First-principles data

Formula, Space group, Case, Theory, Remark, Result
Zn3MoN4, No. 31, -, r²SCAN, -, lowest optical phonon at the zone centre (negative if imaginary) 108.4 cm⁻¹
ScIrGa2, Cmcm, at 3 GPa, r²SCAN, -, lowest optical phonon at the zone centre (negative if imaginary) 65.94 cm⁻¹
In2GaAl3P6, No. 115, -, GGA-PBEsol, -, lowest optical phonon at the zone centre (negative if imaginary) 55.19 cm⁻¹; mean electronic relative permittivity 9.534; mean lattice thermal conductivity at 300 K 27.20 W/(m K); lattice thermal conductivity across the c axis at 300 K 32.04 W/(m K); lattice thermal conductivity along the c axis at 300 K 17.52 W/(m K); mean lattice thermal conductivity at 300 K with a single isotope of each element 27.38 W/(m K)
K2TiNbO6, No. 225, -, GGA-PBEsol, doubtful: two programs disagree under PBEsol, lowest optical phonon at the zone centre (negative if imaginary) -82.83 cm⁻¹
Ga5AlP4Sb2, No. 25, "under biaxial strain of +1.5% in the (001) plane, other dimensions fixed", HSE06, -, lowest optical phonon at the zone centre (negative if imaginary) 56.12 cm⁻¹
CoAgTe4, No. 10, at a pressure of 1 GPa, GGA-PBEsol, -, lowest optical phonon at the zone centre (negative if imaginary) 66.68 cm⁻¹
NbNi5, No. 216, at a pressure of 2 GPa, GGA-PBEsol, -, lowest optical phonon at the zone centre (negative if imaginary) 98.27 cm⁻¹
In2Si2O7, C2/m, +2% uniaxial strain along [001], r²SCAN, -, lowest optical phonon at the zone centre (negative if imaginary) 110.9 cm⁻¹